Calculated properties

| Crystal | System | Method | Remark | Result |
|---|---|---|---|---|
| N2H4(ad) → NH2NH(ad) + H(ad) on EtCp/Ru(0001) (EtCp precoverage 1.3 × 10¹⁴ cm⁻²) | 1.59 nm² surface supercell | r2SCAN+rVV10//rev-vdW-DF2 | the same calculation in rev-vdW-DF2 missed its lab check on clean surfaces' barriers | activation barrier from the adsorbed reactant 0.94 eV; reverse activation barrier from the separately adsorbed products 1.78 eV |
| elementary step *SiOC(CH3)(CHC(CH3)(O)) → *acac + *Si over Mo(321) | acac: acetylacetonate | r2SCAN+rVV10//rev-vdW-DF2 | the same calculation in rev-vdW-DF2 missed its lab check | activation barrier from the adsorbed reactant 0.05 eV |